Simulation summary

rev-vdW-DF2 predicts that the band of the O-H stretch of weakly hydrogen-bonded OH bonded to Si (the lower in wavenumber of 2 such; one mode per cell) at the reacting site before the step Mg-O-H* + Hf(NMe2)4 → Mg-O-Hf(NMe2)3* + HNMe2 (earlier: MgCp2 binds at O-H and loses Cp as CpH, then H2O replaces the grafted group's Cp with OH, releasing CpH) on (101) surface of α-cristobalite SiO2 with 4.9 Q³ silanols/nm² (1.6 nm² cell) (remark: other bonds also changed, which the equation doesn't show) has a mean bond length ⟨r⟩ of the stretching bonds of 0.984 Å.